Computed values

We ran vdW-DF-C09 on CrTaO4 (space group I41md) and found that its largest local spin magnetic moment μ_spin is 2.662 μB.

We ran DFT-r2SCAN on K4MoCO6 (space group C2) and found that its largest local spin magnetic moment μ_spin is 0.874 μB.

When Fe2Co2PtNi (space group P4mm) is calculated with DFT-PBEsol, the largest local spin magnetic moment μ_spin is 2.790 μB.

When MnS2 (pyrite, Pa-3) is measured, the ordered moment is 5 μB (for Mn). We ran DFT (LDA) on MnS2 (space group Pnnm) (remark: not the ground state) and found that its largest local spin magnetic moment μ_spin is 0.897 μB.

When CoGe (space group Pm-3m) is calculated with DFT-HSE06, the largest local spin magnetic moment μ_spin is 1.184 μB.

We ran DFT-PBE on CrTlIn2 (space group P42/mnm) and found that its largest local spin magnetic moment μ_spin is 1.710 μB.

When Cu3MnO3 (space group P42/mnm) is calculated with DFT-r2SCAN, the largest local spin magnetic moment μ_spin is 3.620 μB.

We ran DFT-PBEsol on MgNiTi2O6 (space group R3) and found that its largest local spin magnetic moment μ_spin is 1.492 μB.

In the lab, MnTiO3 (R-3) shows an ordered moment of 4.55 μB (trigonal, for Mn, 4.2 K). We ran DFT-PBEsol on MnTiO3-I and found that its largest local spin magnetic moment μ_spin is 4.140 μB.

When MnCu6Fe2F18 (space group P321) is calculated with DFT-r2SCAN, the largest local spin magnetic moment μ_spin is 4.570 μB.

We ran PBE+U on Rb2InNiF6 (space group Fm-3m) and found that its largest local spin magnetic moment μ_spin is 1.770 μB.

We ran DFT-r2SCAN on Bi2Ti2Cr2O11 (space group C2/m) and found that its largest local spin magnetic moment μ_spin is 2.140 μB.

When Ba2NiSi2O7 (space group P21212) is calculated with PBE+U, the largest local spin magnetic moment μ_spin is 1.810 μB.

When Ba3NiGe5O14 (space group P321) is calculated with DFT-r2SCAN, the largest local spin magnetic moment μ_spin is 1.700 μB.

When Sr2Co2Zn5F18 (space group P-1) is calculated with PBE+U, the largest local spin magnetic moment μ_spin is 2.790 μB.

We ran DFT-PBE on barium monoferrite (BaFe2S4) (+2% uniaxial deformation along [100], cell otherwise fixed) and found that its largest local spin magnetic moment μ_spin is 2.617 μB, its ΔE vs. the undeformed cell is 0.960 meV per atom and its uniaxial stress (+ tensile, − compressive) is 0.834 GPa.

We ran DFT-r2SCAN on Sr3Re2FeO9 (space group P63mc) and found that its largest local spin magnetic moment μ_spin is 3.850 μB.

When CrGa3Al2 (space group R-3c) is calculated with DFT-PBE, the largest local spin magnetic moment μ_spin is 0.000 μB.

We ran DFT-r2SCAN on MnB4O7 (space group Pmn21) and found that its largest local spin magnetic moment μ_spin is 4.610 μB.

As measured, Cr2O3 (R-3c) has an ordered moment of 2.8 μB (corundum, for Cr, neutron diffraction). We ran DFT-PBE on Cr2O3 (space group R-3c) and found that its largest local spin magnetic moment μ_spin is 2.242 μB.

When VSnS4 (space group P-3m1) (-0.5% [1-100] uniaxial strain) is calculated with PBE+D3(BJ), the largest local spin magnetic moment μ_spin is 1.082 μB, the ΔE vs. the undeformed cell is 0.160 meV per atom and the uniaxial stress (+ tensile, − compressive) is -0.592 GPa.

When CsRbMnCl4 (space group I4mm) (spins alternating (110) planes) is calculated with PBE0, the largest local spin magnetic moment μ_spin is 4.561 μB.

When KCr2F7 (space group Cmmm) is calculated with DFT-r2SCAN, the largest local spin magnetic moment μ_spin is 2.840 μB.

We ran DFT-PBE on V3Ag3B (space group Fd-3m) and found that its largest local spin magnetic moment μ_spin is 0.000 μB.